Computed values

With r2SCAN+rVV10, we obtain for ErPt6Ga intermetallic (space group P4/mmm) (partner: Cu(001)) a r2SCAN+rVV10 work of adhesion W_ad with Cu(001) of 3.82 J m⁻² and an adhesion-to-cohesion ratio for contact with copper (001) at the r²SCAN-rVV10 level of 0.93. With r2SCAN+rVV10 with HSE06 band edges, we obtain for SrHfO3(001) (Pnma)/SrSnO3(001) (Pnma), fit 2 an E_v(film) - E_v(substrate) of 0.0997 eV and an E_c(film) - E_c(substrate) of 2.27 eV. With r2SCAN+rVV10, we obtain for ZnF2(100) (P42/mnm) on a PtO2(010) (Pnnm) substrate, fit 3 an ideal work of separation of 2.61 J m⁻², a shortest nearest-neighbor distance across the interface of 1.92 Å and an interfacial dipole shift of -0.554 eV. Calculations on the KTaO3(110)/Cd(0001) interface with r2SCAN+rVV10 (remark: this method failed a lab check: a work of adhesion's change between two substrates) yield an ideal work of separation of 0.470 J m⁻², a min(W_sep, 2γ_metal) of 0.468 J m⁻² and a contact angle θ of 89.0 degrees. With r2SCAN+rVV10 with HSE06 band edges, we obtain for Au(100) (Fm-3m) on a CuAlO2(01-12) (R-3m) substrate (remark: this method failed a lab check: a barrier's change between two metals on one substrate) a Schottky barrier to the conduction band of 2.00 eV and a Schottky barrier to the valence band of 1.50 eV. Calculations on single-layer ZrS2/TaS2 with r2SCAN+rVV10 yield a work of separation without relaxation of 0.260 J m⁻², a height of the monolayer above the substrate surface of 3.26 Å, a contact work function of 6.12 eV and a vacuum level shift on adding the 2D layer of -0.0414 eV. With r2SCAN+rVV10, we obtain for TaS2(0001) (P63/mmc) on an YMg(100) (Pm-3m) substrate an ideal work of separation of 2.91 J m⁻², a shortest nearest-neighbor distance across the interface of 2.53 Å and a ΔΦ (film relative to the substrate) of 3.10 eV. With r2SCAN+rVV10, we obtain for Ba2ZrO4(001) (I4/mmm) on an InF3(11-20) (R-3c) substrate an ideal work of separation of 0.709 J m⁻², a shortest nearest-neighbor distance across the interface of 2.03 Å and an interfacial dipole shift of -2.20 eV. Calculations on InSe(0001) (P63/mmc)/MoTe2(0001) (P63/mmc) with r2SCAN+rVV10 with HSE06 band edges yield an E_v(film) - E_v(substrate) of -0.478 eV and an E_c(film) - E_c(substrate) of -0.564 eV. With r²SCAN, we obtain for GeNi4Si3 (space group P21/m) a K_0 of 172 GPa. Calculations on KCl(100) (Fm-3m)/SiC(110) (F-43m), fit 2 with r2SCAN+rVV10 with HSE06 band edges yield an E_v(film) - E_v(substrate) of -2.87 eV and an E_c(film) - E_c(substrate) of 1.50 eV. Calculations on CaHf in contact with a-ZrO2 with r²SCAN (remark: a learned potential made the glass; this method failed a lab check: effective work function on HfO₂) yield an effective work function of 3.53 eV.